Task: estimate the r2SCAN with HSE06 band edges result for Mg on Ho's site in CsK2Ho(PO4)2 (P-3m1) (in the growth that favours it most) (remark: further charges may be stable).
Answer: formation energy E_f of the defect with charge 0 for a Fermi level at the top of the valence band 0.88 eV

Task: estimate the r2SCAN with HSE06 band edges result for V on Nb's site in LaNbO4 (I41/a) (in the growth that favours it most) (remark: further charges may be stable).
Answer: formation energy E_f of the defect with charge 0 for a Fermi level at the top of the valence band 0.23 eV, formation energy E_f of the defect with charge -1 for a Fermi level at the top of the valence band 4.53 eV and formation energy E_f of the defect with charge -2 for a Fermi level at the top of the valence band 9.17 eV

Task: estimate the r2SCAN with HSE06 band edges result for Ba on Tm's site in Ba2TmNbO6 (Fm-3m) (in the growth that favours it most) (remark: further charges may be stable).
Answer: formation energy E_f of the defect with charge -1 for a Fermi level at the top of the valence band 3.66 eV

Q: What does r2SCAN+rVV10 with HSE06 band edges give for a substitutional silicon impurity at the vanadium site in α-V2O5 (Pmmn) (defect formation energy minimized over growth conditions)?
A: The formation energy E_f of the defect with charge +2 for a Fermi level at the top of the valence band is -0.03 eV, the formation energy E_f of the defect with charge 0 for a Fermi level at the top of the valence band is 2.83 eV and the formation energy E_f of the defect with charge -1 for a Fermi level at the top of the valence band is 4.80 eV.

Q: What does r2SCAN+rVV10 with HSE06 band edges give for a substitutional gadolinium impurity at the lanthanum site in LaBi3Te6 (P21/m) (defect formation energy minimized over growth conditions)?
A: The formation energy E_f of the defect with charge +1 for a Fermi level at the top of the valence band is 0.24 eV and the formation energy E_f of the defect with charge 0 for a Fermi level at the top of the valence band is 0.12 eV.

Q: What does r2SCAN with HSE06 band edges give for a tungsten antisite on the arsenic site in NaW2O5(AsO4) (P212121) (defect formation energy minimized over growth conditions) (remark: further charges may be stable)?
A: The formation energy E_f of the defect with charge +1 for a Fermi level at the top of the valence band is -1.88 eV.

Q: What does r2SCAN with HSE06 band edges give for a native barium interstitial in Ba2Si3O8 (P21) (defect formation energy minimized over growth conditions) (remark: further charges may be stable)?
A: The formation energy E_f of the defect with charge +2 for a Fermi level at the top of the valence band is -4.88 eV, the formation energy E_f of the defect with charge +1 for a Fermi level at the top of the valence band is 0.55 eV and the formation energy E_f of the defect with charge 0 for a Fermi level at the top of the valence band is 4.71 eV.

Q: What does r2SCAN with HSE06 band edges give for a niobium vacancy defect in GaNbO4 (C2/m) (defect formation energy minimized over growth conditions) (remark: further charges may be stable)?
A: The formation energy E_f of the defect with charge -3 for a Fermi level at the top of the valence band is 15.24 eV.

Task: estimate the r2SCAN+rVV10 with HSE06 band edges result for a substitutional lead impurity at the bismuth site in BiO(IO3) (Pca21) (in equilibrium with the competing phases the host would decompose into) (remark: further charges may be stable).
Answer: formation energy E_f of the defect with charge +1 for a Fermi level at the top of the valence band -0.30 eV

Q: What does r2SCAN with HSE06 band edges give for a substitutional lanthanum impurity at the barium site in Ba7Zr(BO3)6 (R-3) (Wyck. 3a, frac. coords. 0 0 0, most defect-favoring growth limit) (remark: further charges may be stable)?
A: The formation energy E_f of the defect with charge +1 for a Fermi level at the top of the valence band is -3.64 eV and the formation energy E_f of the defect with charge 0 for a Fermi level at the top of the valence band is 0.70 eV.

Task: estimate the r2SCAN with HSE06 band edges result for V on Y's site in SrY2Si3O10 (P-1) (site 2i at 0.34 0.24 0.69, in the growth that favours it most).
Answer: formation energy E_f of the defect with charge +2 for a Fermi level at the top of the valence band -3.63 eV, formation energy E_f of the defect with charge +1 for a Fermi level at the top of the valence band -2.17 eV, formation energy E_f of the defect with charge 0 for a Fermi level at the top of the valence band 0.40 eV, formation energy E_f of the defect with charge -1 for a Fermi level at the top of the valence band 4.93 eV and formation energy E_f of the defect with charge -2 for a Fermi level at the top of the valence band 11.81 eV

Q: What does r2SCAN with HSE06 band edges give for a substitutional boron impurity at the hafnium site in HfO2 (Pca21) (defect formation energy minimized over growth conditions)?
A: The formation energy E_f of the defect with charge +3 for a Fermi level at the top of the valence band is 0.76 eV, the formation energy E_f of the defect with charge +2 for a Fermi level at the top of the valence band is 1.31 eV, the formation energy E_f of the defect with charge +1 for a Fermi level at the top of the valence band is 2.03 eV, the formation energy E_f of the defect with charge 0 for a Fermi level at the top of the valence band is 3.10 eV and the formation energy E_f of the defect with charge -1 for a Fermi level at the top of the valence band is 4.30 eV.

Task: estimate the r2SCAN with HSE06 band edges result for a substitutional chromium impurity at the hafnium site in ordered Hf0.5Ti0.5O2 (P2/c) (defect formation energy minimized over growth conditions) (remark: further charges may be stable).
Answer: formation energy E_f of the defect with charge +2 for a Fermi level at the top of the valence band -1.16 eV, formation energy E_f of the defect with charge +1 for a Fermi level at the top of the valence band 0.17 eV, formation energy E_f of the defect with charge 0 for a Fermi level at the top of the valence band 1.67 eV, formation energy E_f of the defect with charge -1 for a Fermi level at the top of the valence band 3.49 eV and formation energy E_f of the defect with charge -2 for a Fermi level at the top of the valence band 7.62 eV

Task: estimate the r2SCAN with HSE06 band edges result for a native zinc interstitial in Ruddlesden-Popper K3Zn2F7 (defect formation energy minimized over growth conditions) (remark: further charges may be stable).
Answer: formation energy E_f of the defect with charge +1 for a Fermi level at the top of the valence band -0.43 eV

Q: What does r2SCAN+rVV10 with HSE06 band edges give for a substitutional manganese impurity at the cadmium site in CaAl2Si2-type BaCd2As2 (defect formation energy minimized over growth conditions)?
A: The formation energy E_f of the defect with charge +1 for a Fermi level at the top of the valence band is 0.57 eV and the formation energy E_f of the defect with charge 0 for a Fermi level at the top of the valence band is 0.31 eV.

Task: estimate the r2SCAN with HSE06 band edges result for a calcium antisite on the sodium site in NaCaSiO3(OH) (P21) (defect formation energy minimized over growth conditions).
Answer: formation energy E_f of the defect with charge -1 for a Fermi level at the top of the valence band 7.13 eV

Task: estimate the r2SCAN with HSE06 band edges result for a native niobium interstitial in beta-NbON (in equilibrium with the competing phases the host would decompose into) (remark: further charges may be stable).
Answer: formation energy E_f of the defect with charge +5 for a Fermi level at the top of the valence band -5.37 eV, formation energy E_f of the defect with charge +4 for a Fermi level at the top of the valence band -4.19 eV, formation energy E_f of the defect with charge +3 for a Fermi level at the top of the valence band -2.77 eV, formation energy E_f of the defect with charge +2 for a Fermi level at the top of the valence band -0.84 eV and formation energy E_f of the defect with charge +1 for a Fermi level at the top of the valence band 1.12 eV

Task: estimate the r2SCAN+rVV10 with HSE06 band edges result for an oxygen antisite on the tellurium site in Ba2OTe (P4/nmm) (defect formation energy minimized over growth conditions).
Answer: formation energy E_f of the defect with charge +1 for a Fermi level at the top of the valence band 1.51 eV, formation energy E_f of the defect with charge 0 for a Fermi level at the top of the valence band 1.82 eV, formation energy E_f of the defect with charge -1 for a Fermi level at the top of the valence band 4.73 eV and formation energy E_f of the defect with charge -2 for a Fermi level at the top of the valence band 7.90 eV

Q: What does r2SCAN with HSE06 band edges give for an oxygen vacancy defect in Ba2ZnSi2O7 (C2/c) (at (0.2, 0.16, 0.76), Wyckoff 8f, defect E_form minimized over allowed chemical potentials) (remark: further charges may be stable)?
A: The formation energy E_f of the defect with charge +2 for a Fermi level at the top of the valence band is -3.56 eV and the formation energy E_f of the defect with charge +1 for a Fermi level at the top of the valence band is -0.57 eV.

Q: What does r2SCAN with HSE06 band edges give for V on Te's site in BaV2TeO8 (P21/c) (in the growth that favours it most)?
A: The formation energy E_f of the defect with charge +1 for a Fermi level at the top of the valence band is -0.83 eV, the formation energy E_f of the defect with charge 0 for a Fermi level at the top of the valence band is 0.92 eV and the formation energy E_f of the defect with charge -1 for a Fermi level at the top of the valence band is 3.39 eV.

Task: estimate the r2SCAN with HSE06 band edges result for a strontium vacancy defect in BaSrZn2O2Se2 (P3m1) (defect formation energy minimized over growth conditions) (remark: further charges may be stable).
Answer: formation energy E_f of the defect with charge +4 for a Fermi level at the top of the valence band 0.07 eV, formation energy E_f of the defect with charge +3 for a Fermi level at the top of the valence band 1.25 eV and formation energy E_f of the defect with charge +2 for a Fermi level at the top of the valence band 1.89 eV

Task: estimate the r2SCAN with HSE06 band edges result for a substitutional fluorine impurity at the oxygen site in ordered Hf0.75Zr0.25O2 (P-1) (2i, frac. coords. 0.43 0.35 0.83, growth conditions minimizing the defect's E_form) (remark: further charges may be stable).
Answer: formation energy E_f of the defect with charge 0 for a Fermi level at the top of the valence band 0.75 eV

Q: What does r2SCAN with HSE06 band edges give for a substitutional zirconium impurity at the lanthanum site in La2Cu2O2TeS (P4mm) (1b position, fractional coordinates 0.5, 0.5, 0.27, optimal growth conditions for forming the defect) (remark: further charges may be stable)?
A: The formation energy E_f of the defect with charge +1 for a Fermi level at the top of the valence band is 0.33 eV.

Task: estimate the r2SCAN with HSE06 band edges result for a substitutional silicon impurity at the vanadium site in Mg3V2O8 (R-3m) (defect formation energy minimized over growth conditions) (remark: further charges may be stable).
Answer: formation energy E_f of the defect with charge 0 for a Fermi level at the top of the valence band 2.54 eV and formation energy E_f of the defect with charge -1 for a Fermi level at the top of the valence band 3.91 eV